Ni2SeO (space group No. 69) by AM05 (remark: doubtful: the cell and its end members may not have kept one structure) → ΔH_mix relative to NiO (P42/mmc) and NiSe (P42/mmc) 246.9 meV/atom